Li2CdSnGa2 (R3m)
functional: DFT-PBE
elastic constant C33: 59.84 GPa
elastic constant C44: 18.16 GPa
Poisson's ratio (Hill): 0.316
longitudinal sound velocity vl (polycrystalline): 3.375 km s⁻¹
polycrystalline transverse sound velocity: 1.752 km s⁻¹
ΘD (elastic): 208.0 K

Al4Se3S (P3m1, #156), +1.5% biaxial strain in the (0001) plane
functional: PET-OMAD-S+D3(BJ) (machine-learned potential)
mean atomic volume: 23.0 Å³ per atom

fcc aluminum, +2% uniaxial strain along [111]
functional: DFT-PBEsol
lattice parameter a: 4.028 Å
ρ: 2.743 g/cm³
mean NN distance: 2.825 Å
shortest Al–neighbor distance in the first coordination shell: 2.825 Å
longest Al–neighbour distance in the first coordination sphere: 2.872 Å
⟨ε⊥⟩: -0.500 %
experimental value: unstrained Al (Fm-3m): a = 4.05 Å (99.971% purity), density 2.699 g/cm³ (298 K, hard drawn)

GaAlAs2 (P3m1)
functional: DFT-PBE
ρ: 4.330 g/cm³
mean NN distance: 2.482 Å
lattice parameter a: 4.049 Å
unit-cell parameter c: 6.660 Å
average As-site bond length (4 nearest neighbors): 2.486 Å

galena (lead sulfide), at 1 GPa
functional: GLLB-SC
me*: 0.19 m_0
experimental value: PbS (halite, Fm-3m) at ambient pressure: electron mass 0.16 m_e (density-of-states)

Cu2LaSi2 (I4/mmm, #139)
functional: DFT (LDA)
average DOS within approximately ±0.2 eV of the Fermi level: 0.280 states/eV per atom

Na4MgTe2Cl2 (I4/mmm), -2.25% uniaxial strain along [110]
functional: DFT-PBE
mean atomic volume: 26.2 Å³ per atom

LaAgBiSb (P4/nmm)
functional: MACE-MPA-0 (machine-learned potential)
lowest zone-center optical phonon frequency (negative if imaginary): 40.84 cm-1

hexagonal indium nitride, +1.5% biaxial strain in the (10-10) plane
functional: DFT-PBE
E_strained − E_unstrained: 4.348 meV atom⁻¹
mean in-plane stress σ∥ (positive = tensile): 3.075 GPa

matlockite-type lanthanum oxychloride
functional: DFT-PBE
me*: 0.89 m_0

Mn2CaSi4O12 (C2, #5)
functional: optB88-vdW
net spin moment: 0.42 Bohr magnetons per atom

AlGa2As3 (Imm2, #44), +2% biaxial strain in the (001) plane, other dimensions held
functional: revPBE
me*: 0.05 m_0

Al3N2As (P3m1, #156)
functional: DFT-PBEsol
average DOS within approximately ±0.2 eV of the Fermi level: 0.182 states/eV per atom

tungsten disulfide (WS2), freestanding sheet
functional: GFN1-xTB (tight binding)
remark: without LO-TO splitting
maximum zone-center phonon frequency (no LO-TO splitting): 450 cm-1

NiCoCaP2 (I-4m2, #119)
functional: DFT-PBEsol
mean atomic volume: 13.8 Å³ per atom

AlNi2 (P-3m1, #164), +2% biaxial strain in the (11-20) plane
functional: DFT (LDA)
lattice parameter a: 3.983 Å
unit-cell parameter c: 4.956 Å
ρ: 7.168 g/cm³
mean NN distance: 2.376 Å
shortest Ni–neighbor distance in the first coordination shell: 2.339 Å
longest Ni–neighbour distance in the first coordination sphere: 2.983 Å

ZrWMo2N4 (P2/m), at 1.5 GPa
functional: DFT-PBEsol
average DOS within approximately ±0.2 eV of the Fermi level: 0.439 states/eV per atom

Ru2Si (Pnma), on the lattice of Co2Si
functional: DFT-PBE
average DOS within approximately ±0.4 eV of the Fermi level: 0.556 states/eV per atom

willemite-II silicon nitride (I-43d, #220), -4.5% biaxial strain in the (110) plane
functional: GFN1-xTB (tight binding)
me*: 0.71 m_0
experimental value: Si3N4 (amorphous): electron mass 0.5 m_e (film, approximate value)

hcp copper (P6_3/mmc, #194)
functional: DFT-PBEsol
lattice parameter a: 2.507 Å
unit-cell parameter c: 4.137 Å
ρ: 9.376 g/cm³
mean NN distance: 2.507 Å
shortest Cu–neighbor distance in the first coordination shell: 2.507 Å
longest Cu–neighbour distance in the first coordination sphere: 2.524 Å
experimental value: Cu (Fm-3m): density 8900 kg/m³ (300 K)

hafnium germanate (HfGeO4) (P-4m2, #115)
functional: DFT-PBE
ΔHf: -2.35 eV/atom

Ti5ZrN6 (C2/m, #12)
functional: DFT-PBE
mean atomic volume: 10.0 Å³ per atom

BAlAsBi (R3m, #160)
functional: PET-OMat-S (machine-learned potential)
elastic constant C44: 35.58 GPa

tetragonal tin monoxide, +1.2% biaxial strain in the (001) plane
functional: r²SCAN+D3(BJ)
lattice parameter a: 3.846 Å
unit-cell parameter c: 4.731 Å
ρ: 6.394 g/cm³
mean NN distance: 2.233 Å
shortest Sn–neighbor distance in the first coordination shell: 2.233 Å
longest Sn–neighbour distance in the first coordination sphere: 2.233 Å
experimental value: unstrained SnO (litharge type (B10), P4/nmm): a = 3.796 Å; unstrained SnO (tetragonal, P4/nmm): density 6.446 g/cm³ (273 K)